{"compound": "D019 Ti₃Al(202̄1)/monoclinic Ca₃V₂O₈(112̄)", "method": "r2SCAN+rVV10", "remark": "this method failed a lab check: work of separation", "interfacial work of separation [J m-2]": 2.57}